First-principles data

Ir [Fm-3m], adsorbed atomic O on the (111) surface, unreconstructed, with the B step (close-packed, with a triangular microfacet), on the vicinal (332) surface with terraces 12.5 Å wide, one O per 8.1 Å of step, with O at the step, in an fcc hollow, bonded to 2 Ir of the step's edge and 1 Ir of the terrace | PBEsol (remark: not checked against measurements; on a coarse k-mesh; may be a saddle) | energy relative to the most stable step site: 0.34 eV